SrSe₂ in I4/mmm / r2SCAN meta-GGA / calculated minimum direct energy gap: 1.169 eV